Calculated properties

ThCr$_2$Si$_2$C(100) surface (P4/mmm, no. 123) by PBEsol -> surface energy 2.26 J/m2
Ba(BF$_4$)F(11$\bar{1}$) surface (P2$_1$/m, no. 11) by r2SCAN -> surface energy 0.32 J/m2
Th5SiS4 (Immm), (011) surface by r2SCAN -> surface energy 1.11 J/m2
Sc2Si2O7 (P-1), (001) surface by r2SCAN -> surface energy 0.74 J/m2
LaWN3 (R3c), (11-20) surface by r2SCAN -> surface energy 1.43 J/m2
Cu2AlBSe4 (I-4), (103) surface by r2SCAN+rVV10 -> surface energy 0.69 J/m2
Gd$_2$Zr$_2$O$_7$(111) surface (Fd$\bar{3}$m, no. 227) by r2SCAN -> surface energy 1.06 J/m2
La2Ni2Te (P-6m2), (10-12) surface, no spin by r2SCAN+rVV10 -> surface energy 0.95 J/m2
Sc3MgRh4 (Im-3m), (110) surface by r2SCAN -> surface energy 1.84 J/m2
CaSi$_7$N$_{10}$(011) surface (Pc, no. 7) by r2SCAN+rVV10 (remark: may be polar) -> surface energy 2.44 J/m2
Hf$_3$Zr(21$\bar{3}$2) surface (P6$_3$/mmc, no. 194) by r2SCAN -> surface energy 2.10 J/m2
Zn3In2Te6 (C2), (131) surface by r2SCAN+rVV10 (remark: may be polar) -> surface energy 0.52 J/m2